Task: estimate the PBEsol result for GdCuSTe [R-3m].
Answer: maximum local spin moment 6.749 μ_B